DFT results

Formula  Case  Theory  Remark  d_min(Rh–Rh) [Å]  Upper end of the Rh–Rh bond-length range [Å]  Bond length between surface Rh and adsorbate Ru [Å]
adsorbate-free Rh (111) facet  surface Rh atom (bonded to 9 Rh, and to Ru of the adsorbate; level with the adsorbate-free surface's top heavy atom; one of 2 alike) beside intact adsorbed Ru(EtCp)2, coverage = 1.01/nm2  r2SCAN+rVV10  partly dissociated, with a bond stretched by over 18%  2.65  2.76  2.70